Computed values

ordered MnCo2Si0.5Ge0.5 (No. 123) by r²SCAN => elastic tensor component C13 173.7 GPa, elastic tensor component C33 324.7 GPa, elastic tensor component C44 156.8 GPa, largest atomic spin magnetic moment 3.283 μ_B, polycrystalline Poisson's ratio ν (Hill average) 0.278, longitudinal sound speed in the polycrystalline material 6.783 km/s
CsRbPtH4 (cesium rubidium platinum hydride) (No. 119) by optB88-vdW => calculated minimum vertical band gap 2.509 eV
KAgO2 (potassium silver oxide) (No. 47), -3% (001) biaxial strain, out-of-plane dimension fixed by GGA-PBEsol (remark: doubtful) => mh* (harmonic average over directions) 1.565 m0
CoNiV4Se8 (P-1), at 15 GPa by r²SCAN => length of lattice vector a 6.355 angstrom, lattice parameter b 6.504 angstrom, length of lattice vector c 6.572 angstrom, calculated density 7.493 g/cc, mean nearest-neighbour (NN) spacing 2.355 angstrom, minimum distance from Ni to its nearest neighbors 2.348 angstrom
Ba2Pt2Au2BiAsSb2 (Pm) by r²SCAN => calculated bandgap 0.00 eV
DyRu2BP (No. 63) by r²SCAN => volume per atom 15.0 Å³/atom
Ca2FeN2 (calcium iron nitride) (No. 12) by LDA (remark: not the ground state) => spin polarisation of the electronic states near the Fermi level 0.24 %, largest atomic spin magnetic moment 1.386 μ_B
SrCuSb (strontium copper antimonide) (No. 129) by GGA-PBEsol => calculated density 6.106 g/cc, mean nearest-neighbour (NN) spacing 2.863 angstrom, length of lattice vector a 4.572 angstrom, length of lattice vector c 7.100 angstrom, ⟨dNN⟩ (Sb site, 4-fold coordination) 2.720 angstrom
ordered HgSe0.5Te0.5 (No. 160) by LDA => volume per atom 29.7 Å³/atom
Cu3AgZn2Si2S8 (C2) by HSE => ⟨dNN⟩ (S site, 4-fold coordination) 2.316 angstrom
Cu2Se3 (copper selenide) (No. 166), in the Cu2Te3 lattice by r2SCAN+D3(BJ) => mean nearest-neighbour (NN) spacing 2.523 angstrom, mean distance between the Se site and its first-shell neighbors 2.599 angstrom
C12H10Cl2ZnN2O4 (No. 2) by HSE06+D3(BJ) => calculated minimum vertical band gap 4.000 eV
Ta-Nb-Co compound Ta3Nb4Co6 (No. 166), (0001) in-plane biaxial strain of -0.75% by r²SCAN => out-of-plane strain normal to (0001) 0.618 %
WNi2Si3 (Pmc21), -0.75% biaxial strain in the (100) plane by PET-OMAD-S (machine-learned potential) => volume per atom 12.6 Å³/atom
ScTa3B4 (Pmm2) by MACE-MPA-0 (machine-learned potential) => K0 247 GPa
ordered Sn0.5Si2.5C (No. 25) by r²SCAN => largest C–ligand distance in the first coordination shell 1.612 angstrom
Sc2Se2Te (R3m) by r²SCAN => mh* (harmonic average over directions) 0.486 m0
Cr3Si-type V3Pt, uniaxial [111] strain of -2% by MEAM (force field) => energy difference ΔE with respect to the unstrained lattice 2.135 meV per atom, uniaxial normal stress (compression negative) -2.467 GPa
Ba2PtCoSb2 (P-6m2) by HSEsol => calculated bandgap 0.00 eV
Cd-Zn-Ga compound Cd2Zn3Ga3 (No. 155) by PET-OMAD-S (machine-learned potential) => Voigt–Reuss–Hill shear modulus 7.66 GPa, polycrystalline Young's modulus (Hill) 22.09 GPa, elastic tensor component C11 73.01 GPa, elastic tensor component C12 55.89 GPa, elastic tensor component C13 60.11 GPa, elastic tensor component C33 68.83 GPa
Ti-Rh-Co-Zn compound TiRhCoZn (No. 216) by EV93 => calculated bandgap 0.00 eV
CoPtPd2Si5 (cobalt platinum palladium silicide) (No. 156), uniaxial [0001] strain of +3% by PET-MAD-S 1.6 (machine-learned potential) => energy difference ΔE with respect to the unstrained lattice 4.934 meV per atom, uniaxial normal stress (compression negative) 3.397 GPa
AgSi2AsP2 (No. 9) by r²SCAN => mh* (harmonic average over directions) 0.277 m0
AuAlS2 (gold aluminum sulfide) (No. 122) by r²SCAN => volume per atom 20.8 Å³/atom